Calculated properties

## low-density amorphous InGaZnO₄ (4.75 g/cm³), O atom (bonded to 2 In and 1 Ga; 3.18 Å from the defect) at interstitial H (charge +1; as a hydroxyl; nearest metals In at 2.6 Å, In at 2.6 Å, In at 3.0 Å, Ga at 3.0 Å and Zn at 3.3 Å)
r2SCAN results
remark: such values missed their lab check; a learned potential made the glass; the sign means little, as η is near 1
electric quadrupole coupling constant C_Q of the O-17 nucleus: -5.55 MHz
η (EFG): 0.91